DFT results

| Crystal | Space group | Case | Functional | Remark | Result |
|---|---|---|---|---|---|
| gaseous Y(NH2)2⁻ | - | anion of: diamidoyttrium | ωB97M-V//ωB97X-D3(BJ) | - | GS spin multiplicity 1 |
| Al$_3$Sc | No. 221 | free-standing 1.89 nm thick (111) film, number of atomic layers N = 8 | DFT-r2SCAN | - | relaxed interlayer distance between layers 1 and 2 from the top 2.419 Å; relaxed interlayer distance between layers 2 and 3 from the top 2.384 Å; relaxed interlayer distance between layers 3 and 4 from the top 2.362 Å |
| hafnon (HfSiO$_4$) | - | H–Al defect pair (H$_{i}$–Al$_{Si}$), charge 0, C1 symmetry, local vibrational mode: the 2nd highest of 4, a bend or wag of H across its bond to O | HSE06 at r²SCAN's lattice | may lie within the host's longitudinal optical band | wave number within the harmonic approximation 1181 cm-1 |
| adlayer of CoCp on Co(0001) | - | supercell area of 0.85 nm² | RPBE//rev-vdW-DF2 | not checked against measurements | mean formation energy per adsorbate at 1.2 per nm², against Co(s), CH$_4$(g) and H$_2$(g) 6.48 eV; mean formation energy per adsorbate at 3.5 per nm², against Co(s), CH$_4$(g) and H$_2$(g) 6.97 eV; mean formation energy per adsorbate at 4.7 per nm², against Co(s), CH$_4$(g) and H$_2$(g) 7.64 eV |
| the aqueous cleavage of the Ga-O bond of Ga(OH)2(H2O)-OSi(OH)3 (a cluster model of a silicate of Ga) by water | - | 3 further explicit waters, in pure water, hydrolysis | ωB97M-V/SMD//B3LYP-D4 | this method missed its lab check; the change with temperature is unreliable; rough, as its top isn't a saddle; the metal has fewer neighbors than in many solids, so may react far more easily than its film; the metal may hold too few waters; ωB97M-V's barriers on metals are below measured ones; forms with a further bridge, which can be much lower, were left out | effective activation Gibbs energy at 80 °C (maximum rise above the lowest preceding minimum, reactants included) 32.7 kJ mol⁻¹; log10 of the pseudo-first-order Eyring rate constant per bond in s⁻¹ at 80 °C in pure water 8.0; effective activation Gibbs energy at 160 °C (maximum rise above the lowest preceding minimum, reactants included) 42.4 kJ mol⁻¹; log10 of the pseudo-first-order Eyring rate constant per bond in s⁻¹ at 160 °C in pure water 7.8 |
| melt-quenched amorphous InGaZnO$_4$ (quench rate 270 K/ps) | - | Zn atom (neighbours O at 1.98, 2.03, 2.07, 2.16 and 2.45 Å; nearest metal Ga at 2.91 Å; 2.51 Å from the defect) at interstitial H (charge +1; as a hydroxyl; nearest metals In at 2.5 Å, Zn at 2.5 Å, Zn at 2.7 Å, Zn at 2.7 Å and In at 2.7 Å) | HSE06 ΔSCF on r²SCAN geometries | not checked against measurements; a learned potential made the glass; without the cell's charged background, about 0.2 eV higher per unit of positive charge | XPS chemical shift ΔE$_b$ of the Zn 2p level relative to its mean in the defect-free film 0.83 eV |
| free pair of neutral cobalt and germanium atoms | - | positive sign corresponds to δ+ on Ge, lowest electronic state obtained | scalar-relativistic r²SCAN | - | dipole moment with the atoms 1.2 Å apart 1.04 D; dipole moment with the atoms 1.3 Å apart 0.48 D; dipole moment with the atoms 1.4 Å apart -0.07 D; dipole moment with the atoms 1.5 Å apart -0.06 D; dipole moment with the atoms 1.6 Å apart -0.33 D; dipole moment with the atoms 1.8 Å apart -0.69 D |
| Al_4/Si(100)-p(2×2), clean, asymmetric dimers | - | most stable configuration found, no reaction with the surface | DFT-PBEsol | the same calculation in r2SCAN+rVV10 missed its lab check; the flat form isn't level | energy released per atom when isolated adatoms aggregate into the cluster (positive if exothermic) 0.30 eV; dissociation energy for loss of one atom as an isolated adatom -0.17 eV; energy per atom relative to the bulk metal 0.15 eV; binding energy per atom relative to free atoms (positive = bound) 3.66 eV; binding energy relative to separate adsorbed clusters of 2 and 2 atoms (positive if bound) -0.41 eV |
| a-Si$_3$N$_4$ with 4.3 NH$_2$/nm² and 4.3 NH/nm² | - | reaction N-H* + MoOF4 → N-MoOF3* + HF at a full inhibitor layer of acetic acid (bound by AcOH + NH2* → C2H3O2* + NH3; 4.3 per nm²), in-plane cell area 1.16 nm², pressure of the gas 10 Pa | transition-state theory on HSE06-D3(BJ)//r²SCAN+rVV10 | not checked against measurements; a structure isn't fully relaxed; from a constrained structure, not a true saddle; its edge-sharing tetrahedra may be unusually reactive; one patch of a glass that a learned potential made; the slab has a lower form; with estimated vibrations | common logarithm of the net per-site reaction rate in s⁻¹ at 250 °C, competition from other reactions ignored -1.0; common logarithm of the net per-site reaction rate in s⁻¹ at 400 °C, competition from other reactions ignored -0.5; common logarithm of the net per-site reaction rate in s⁻¹ at 550 °C, competition from other reactions ignored -0.2 |
| polar orthorhombic (Pca21) Hf$_{0.5}$Zr$_{0.5}$O$_2$ with Er on 6.25% of the cation sites and compensating vacancies on 1.56% of the O sites | - | stress-free, single Hf$_{15}$Zr$_{15}$Er$_2$O$_{63}$ special quasirandom structure, collective polarization reversal through the nonpolar tetragonal intermediate | HSE06 on r²SCAN+rVV10 geometries | not checked against measurements | switching barrier E$_b$ 44.7 meV per formula unit |
| the fifth transition state in the aqueous cleavage of the Si-N bond of Si(NH2)3-N(CH3)SiH3 (a cluster model of SiCN) by water (helped by H3PO4) | - | 3 further explicit waters, etchant at 1 mol/L, associative path; at this point: 2 H transfers | B3LYP-D4/C-PCM | - | Si–N distance to the leaving group 1.792 Å; magnitude of the imaginary wavenumber 840 cm-1 |
| polar orthorhombic (Pca21) ZrO2 with Gd on 6.25% of the cation sites and Nb on 6.25% of the cation sites | - | stress-free, one quasi-random Zr28Gd2Nb2O64 cell, lowest unconstrained path found for polarization reversal in 32 formula units | r²SCAN+rVV10 | 4f levels left out | volume per cation at the transition state 34.29 Å3; calculated electronic band gap (at the transition state) 3.76 eV |
| Mo$_5$Si$_3$ | No. 140 | randomly placed Mo atoms on Si sites, Si-site fraction 17%, overall site fraction 6.2/100 | DFT-PBEsol | - | crystal density 8.68 g/cm^3; relative volume difference from the pristine crystal with the same number of sites (uncertain by 0.5 percentage points or more) 2.1 % |
| dissociative electron capture by AsF yielding As⁻ + F in the gas phase | - | - | r²SCAN-D4//ωB97X-D3(BJ) | not checked against measurements | 0 K thermochemical limit for the reaction 3.44 eV |
| WF$_4$(AsH$_3$) + O⁺ + 2e⁻ channel in the electron ionization of gas-phase WOF$_4$(AsH$_3$) | - | - | PBE0-D3(BJ)//ωB97X-D3(BJ) | not checked against measurements | 0 K thermochemical limit for the reaction 20.83 eV |
| amorphous In-Zn oxide (In:Zn = 1:3) | - | Zn atom (bonded to 4 O and 1 H; to 5 O without the defect; 1.86 Å from the defect) at interstitial H (charge -1; as H on metal; nearest metals Zn at 1.6 Å, Zn at 1.9 Å, In at 2.9 Å, Zn at 3.0 Å and Zn at 3.0 Å) | DFT-r2SCAN | not checked against measurements; a learned potential made the glass; usually not the lowest form at this charge; without the cell's charged background, about 0.2 eV higher per unit of positive charge; with the core hole its sign may differ | initial-state contribution to the Zn 1s binding energy shift from the average over Zn atoms in the defect-free film 0.26 eV; initial-state Zn 1s core-level binding energy shift relative to the same atom in the defect-free structure 0.31 eV |
| NiSi(010) (clean surface, Pnma indexing, b = shortest axis) | - | Se atom (bonded to Si and 2 Ni of the surface) of reacted H2Se (split into Se (on Ni and Si) and 2 × H (on Si)), surface coverage 0.89 nm⁻² | PBEsol ΔSCF on r²SCAN+rVV10 geometries | its lab check passed, but had no case like this; the thin slab distorts; the surface is metastable, as it has a lower form; its calibration, in a metal, may not carry over; other products may be lower | binding energy of the Se 3d5/2 photoemission line (zero at the Fermi level, calibrated using one measured line) 53.63 eV |
| model SiOCH: methylated a-SiO$_2$, 2.8 Si-CH$_3$ nm⁻², 1.4 OH nm⁻² | - | reaction O-H* + HfCl4 → O-HfCl3* + HCl, surface cell area 1.45 nm² | ωB97M-V//r²SCAN+rVV10 | not checked against measurements; one patch of a glass that a learned potential made; the slab may have a lower form | final-state energy with products adsorbed, relative to reactants at infinite separation -0.60 eV; reaction energy from the separated reactants to the separated products -0.25 eV; overall reaction energy, separated reactants to separated products (annealed surface) -0.36 eV; E$_{des}$ of the gaseous product 0.35 eV |
| W | No. 229 | Si on W's site at the 1/2⟨111⟩ edge dislocation, b = 1/2⟨111⟩, line direction ⟨112⟩, slip plane (110), defect spacing of 7.7 Å along the line | DFT-PBEsol | the same calculation in r2SCAN missed its lab check | E$_b$ to the dislocation, positive if attractive 1.40 eV |
| Mo-site Co paired with a neighbouring S vacancy in free-standing ML 2H-MoS$_2$ | - | - | DFT-HSE06 | - | stable defect charge q (E$_F$ = midgap) 0.00 e; largest stable q (signed) 1 e; lower limit of the stable charge-state range -1 e |
| aqueous cleavage of the Si-O bond of Si(OH)3-OCH3 (a cluster model of deposited SiO2) by acid hydrolysis with H3O⁺ | - | microsolvated by 3 extra waters, 1 mol/L etchant, associative route | ωB97M-V/C-PCM//B3LYP-D4 | this method missed its lab check; the change with temperature is unreliable; probably too high, as the hydronium must stay beside the bond | log10 of the Eyring rate constant per bond (s⁻¹) at 80 °C and 1 M etchant 1.3; log10 of the Eyring rate constant per bond (s⁻¹) at 160 °C and 1 M etchant 1.5 |
| LaRh | No. 63 | r2SCAN-relaxed structure, a < c < b | LAK + Boltzmann transport with a constant mean free path | the same calculation in r2SCAN missed its lab check | apparent Hall density at T = 295 K based on the magnitude of the average R$_H$ 1.25 ×10²² cm⁻³; Hall-effect mobility at 295 K per nm of carrier mean free path 1.71 cm2/V·s |
| hydrolytic Si–N scission mediated by aqueous H$_3$PO$_4$ in a Si(NH$_2$)$_2$(OH)-N(SiH$_3$)$_2$ cluster representing silicon nitride | - | associative alternative to the lowest reaction path identified, at 1 M etchant with 3 more explicit waters | r²SCAN-D4/SMD//B3LYP-D4 | this method missed its lab check; ωB97M-V's Si-N barriers are far below those from measured etch rates | effective activation Gibbs energy at 25 °C (maximum rise above the lowest preceding minimum, reactants included) 69.7 kJ mol⁻¹ |
| Co-doped monoclinic Hf$_{0.5}$Zr$_{0.5}$O$_2$ (P21/c) with Co on 6.25% of cation sites and charge-compensating vacancies on 3.12% of O sites | - | fully relaxed, single Hf$_{15}$Zr$_{15}$Co$_2$O$_{62}$ SQS | DFT-r2SCAN | not checked against measurements | one third of the trace of the optical dielectric tensor 4.67 |